Simulation summary

Within hybrid DFT (HSE06), interstitial F in ceria (CeO2) (Fm-3m) is found to have a d_min(F–O), q = -1 of 2.46 Å.
Interstitial F in hexagonal La2O3 (P-3m1) was studied in hybrid DFT (HSE06), where its d_min(F–O), q = -1 equals 2.57 Å.